Calculated properties

cerium(III) oxide (P3̄m1) / MS2 (remark: in its own antiferromagnetic order) / net spin moment: 0.00 μB/atom
nickel phosphorus trisulfide (C2/m) / vdW-DF-cx (remark: in its own antiferromagnetic order) / net spin moment: 0.00 μB/atom